First-principles data

clean Al(111), surface Al atom (bonded to 4 Al, and to Cl and W of the adsorbate; 1.2 Å above the adsorbate-free surface's top heavy atom) beside the adsorbed product of the step WCl4* → WCl3* + Cl* (earlier: WCl5 dissociates at its bond to Cl), coverage = 0.91/nm2; r²SCAN+rVV10 (remark: the product may have lower forms); shortest bond length Al-Al 2.66 Å; longest bond length Al-Al 2.74 Å; bond length Al-Cl (to the adsorbate) 2.23 Å; bond length Al-W (to the adsorbate) 2.66 Å